DFT results

## tetragonal Mn3Pt12In (#123)
DFT-r2SCAN results
mean Bader charge on manganese atoms: 1.13 e
mean Bader charge on platinum atoms: -0.38 e
mean Bader charge on indium atoms: 1.14 e

## orthorhombic HfNiAs (#62)
DFT-r2SCAN results
mean Bader charge on hafnium atoms: 1.53 e
mean Bader charge on nickel atoms: -0.36 e
mean Bader charge on arsenic atoms: -1.17 e